[HSE06] Ta₃Hf₂(001) surface [C2/m], 14.5 Å slab: calculated band gap E_g = 0.00 eV
[PBEsol] MgCu2In, (110) film, about 11 Å thick, with Ag for the outermost Cu: calculated band gap E_g = 0.00 eV
[HISS] Al6P5Sb [C2], (100) surface, 5.9 Å film: calculated band gap E_g = 0.96 eV
[HSE12s] NpAsTe [P4/nmm]: calculated band gap E_g = 0.00 eV
[PBEsol+DMFT] FeBaP(100) surface [P4/nmm], 11.4 Å slab: calculated band gap E_g = 0.00 eV
[HSE06] HfPdAgAl [F-43m], (110) surface, 6.8 Å film: calculated band gap E_g = 0.00 eV
[PBEsol] MoTa₂ZrSiGe [C2]: calculated band gap E_g = 0.00 eV
[HSE06] ZnHg₃MgTe₅(11-20) surface [R3m], 9.1 Å slab: calculated band gap E_g = 1.72 eV